Computed values

With a learned potential, which relaxed it where DFT didn't, we obtain for Na5Fe2P4 [I222, no. 23] a volume, as a learned potential alone relaxes it of 20.54 Å³ per atom, a formation energy, as a learned potential alone relaxes it of -0.318 eV per atom and an energy above rivals, as a learned potential alone relaxes it of 157 meV per atom.
Calculations on Ba6PdPb [I4/m, no. 87] with a learned potential, which relaxed it where DFT didn't yield a volume, as a learned potential alone relaxes it of 46.81 Å³ per atom, a formation energy, as a learned potential alone relaxes it of -0.284 eV per atom and an energy above rivals, as a learned potential alone relaxes it of 137 meV per atom.
With a learned potential, which relaxed it where DFT didn't, we obtain for Lu5Mg2Ir [I4/mcm] a volume, as a learned potential alone relaxes it of 25.68 Å³ per atom, a formation energy, as a learned potential alone relaxes it of -0.230 eV per atom and an energy above rivals, as a learned potential alone relaxes it of 109 meV per atom.
With a learned potential, which relaxed it where DFT didn't, we obtain for CaAlOsO5 [C2/c, no. 15] a volume, as a learned potential alone relaxes it of 11.97 Å³ per atom, a formation energy, as a learned potential alone relaxes it of -2.404 eV per atom and an energy above rivals, as a learned potential alone relaxes it of 27 meV per atom.